Calculated properties

Compound; Case; Theory; Mean density of states in a window of roughly ±0.2 eV centred on EF [states/eV per atom]
CdSn₄Se₅; (001)-oriented film, about 15 Å thick ({100} on the underlying cubic axes), with Te for the outermost Se; DFT (PBEsol); 0.301